Calculated properties

When CsC$_{2}$ [I4/mmm, No. 139] is calculated with rev-vdW-DF2, the volume is 28.5 Å³ per atom.